| crystal | symmetry | system | theory | remark | result |
|---|---|---|---|---|---|
| ZrO2 (polar orthorhombic Pca2₁) doped with Ga on 6.25% of the cation sublattice and charge-balanced by vacancies on 1.56% of O sites | - | (001) layer under equibiaxial strain of +1%, one Zr30Ga2O63 special quasi-random cell, domain-wall-free switching through Pbcm with oxygen displaced across the cation layers | DFT (r2SCAN) | not checked against measurements | energy barrier to polarisation reversal, ΔEb 155.4 meV per formula unit; relative energy of the reversed state (initial state = 0, dopants not redistributed) 8.8 meV per formula unit; ½ΔP on switching, c-axis component 74.8 μC/cm² |
| O vacancy capturing one H in amorphous In-Sn-O (In:Sn = 5:1) | - | - | HSE06 (relaxed in HSE06) | a learned potential made the glass; not checked against measurements; the RPA puts such levels lower in energy; some of its traps are shallow in r2SCAN, and may ionise in a larger cell; leaves out sites that trap nothing; at some sites another trap is over 1 eV lower | standard deviation of the (+1/-1) charge transition level over sites 0.36 eV; standard deviation over sites of the transition level ε(+1/-1), including any exothermic hop at each charge 0.48 eV |
| amorphous In-Ga oxide (In:Ga = 2:1) | - | O atom (bonded to 4 In; 3.61 Å from the defect) at an O vacancy holding one H (charge -1; as H on metal; the missing O was bonded to 1 In and 2 Ga; nearest metals In at 1.5 Å, Ga at 2.1 Å, Ga at 2.1 Å, In at 3.2 Å and Ga at 3.4 Å) | DFT (r2SCAN) | not checked against measurements; a learned potential made the glass; the structure isn't a minimum in HSE06; it may ionize in a larger cell; metals trap two of the electrons, and in HSE06 such forms are almost never as stable as charge +1; without the cell's charged background, about 0.2 eV higher per unit of positive charge; with the core hole its sign may differ | initial-state O 1s core-level binding energy shift relative to the O average in the defect-free film 0.27 eV; initial-state O 1s core-level shift (CLS) from the same atom's binding energy in the pristine structure -0.14 eV |
| 4H-SiC | - | S(Si) center, polytype 4H, total charge Q = -1, local symmetry Cs | PBEsol at r²SCAN's lattice | - | average distance between the defect S and its 3 neighbouring C atoms in a supercell of 96 lattice sites sampled at a single k-point 1.885 angstrom |
| monoclinic ZrO2 | - | nearest-neighbor Hf(Zr)–Al(Zr) pair, charge 0, spin 1/2, about C1 symmetry, nucleus: O with 1 Al at 2.11 Å and 2 Zr at 2.32 to 2.33 Å, with the most spin | hybrid DFT (HSE06) | a lower, rearranged state exists | isotropic ¹⁷O HFCC -49.1 MHz; ¹⁷O anisotropic HFCC A_aniso (A∥ = A_iso + 2A_aniso) -130 MHz; ¹⁷O quadrupolar coupling constant CQ -14.7 MHz; ηQ 0.26; ∫(ρ↑ − ρ↓) dV over the atom's Voronoi cell 0.894 electrons; Ns↑ − Ns↓ in the atom's PAW sphere 0.013 electrons |
| O3 adsorbed on Ir(111) precovered with 1.9 hfac per nm² | - | 1.61 nm² cell, hfac: hexafluoroacetylacetonate | r²SCAN+rVV10//rev-vdW-DF2 | the same calculation in rev-vdW-DF2 missed its lab check on clean surfaces; the layer rearranges into a higher form than its reference, and a lower one may exist; an adsorbed state may be short-lived; it may split as it lands | adsorption energy E_ads (negative = bound) -3.03 eV |
| SiO2(0001) (α-quartz, 9.7 F per nm²) after adsorbing 0.7 HF per nm² | - | reaction HF(g) → HF(surface, split or whole), cell area 1.44 nm² | rev-vdW-DF2//r²SCAN+rVV10 | not checked against measurements; a rebuilt layer, which a real surface needn't reach | mean energy change of the reaction on going from zero to this coverage -0.41 eV |
| bare, unpassivated (001) surface of the C54 polymorph of TiSi2 | - | C atom (bonded to 2 H, N and C; one of 6 alike) of intact adsorbed Ta(NtBu)(NEt2)3, adsorbed at a surface density of 0.64 × 10¹⁴ per cm² | RPBE ΔSCF on r²SCAN+rVV10 geometries | its lab check passed, but had no case like this; the thin slab distorts; the surface is metastable, as it has a lower form; partly dissociated, with a bond stretched by over 18%; at best metastable, as a reacted form is lower; a bond of the surface opens | EB(C 1s) (EF = 0, calibrated to one experimental line) 285.57 eV |
| amorphous GeSe | - | reaction Ge-Se + HCl → Ge-Cl + H-Se of one molecule with one Ge-Se bond, at one 2.4 Å bond picked as typical, with the attacked Ge bonded to 4 Se, and the leaving Se to 2 Ge at an angle of 98° to the bond, in the product | r²SCAN+rVV10 | a learned potential made the glass | Ge(attacked)–Se(leaving) distance 3.36 angstrom; distance between the attacked Ge and the Cl of the molecule 2.25 angstrom; interatomic distance between the reacting molecule's Cl and the migrating H 2.80 angstrom; distance between the leaving Se and the transferred H 1.48 angstrom |
| hydroxylated wurtzite ZnO (10-10) with terminal OH, bridging OH and H2O densities of 3.0, 3.0 and 3.0 nm⁻² respectively | - | reaction O-H* + SiH2(NEt2)2 → O-SiH2(NEt2)* + HNEt2 (first ligand exchange), surface supercell of 1.34 nm² | RPBE//r²SCAN+rVV10 | r2SCAN+rVV10 missed its lab check on barriers; a higher saddle may lie on the way; a lower path may exist; crowded by its periodic images | energy barrier from a local minimum to a saddle point, largest along the path 0.55 eV; ETS relative to separated reactants 1.18 eV |
| Al | - | diffusion of Al-site Au via Al vacancies, path: the lowest for long-range travel | RPBE | a rival form or path lies close; the same calculation in PBEsol missed its lab check | lowest principal value of the elastic dipole difference, saddle point minus orientation-averaged ground state (positive = expansive) 0.0 eV; intermediate principal component of the activation elastic dipole, saddle point minus orientation-averaged ground state (positive if it expands the crystal) 1.3 eV; highest principal value of the activation elastic dipole tensor (saddle point minus orientation-averaged ground state, positive for expansion) 4.3 eV |
| α-Al2O3 | R-3c | C on O's site next to Mg on Al's site, charge 0, spin 1/2, about C1 symmetry, nucleus: Al with 6 O at 1.83 to 1.98 Å, 2.88 Å from the atom with the most spin | r²SCAN on HSE06 geometries | - | ∫(ρ↑ − ρ↓) dV over the atom's Voronoi cell 0.006 electrons |